crystal; space group; theory; average electron effective mass [m0]
MgCr2S4; Fd-3m; r²SCAN; 0.77
triclinic P₆Rb₄Se₁₈Th₂; P-1, no. 2; r2SCAN+rVV10; 4.50
monoclinic AgBa₄GaS₆; P2₁/c, no. 14; r2SCAN+rVV10; 0.54
monoclinic BaO₉Sn₃Sr₂; C2, no. 5; r²SCAN; 0.31
monoclinic BiPuRb₂S₄; P2/m, no. 10; r2SCAN+rVV10; 37.00
monoclinic F₇LaSn; P2₁, no. 4; r²SCAN; 0.98
Gd2P3N7; P-421m; r²SCAN; 1.90
rhombohedral Bi₃Rb₃S₈Zr; R-3m, no. 166; r2SCAN+rVV10; 0.43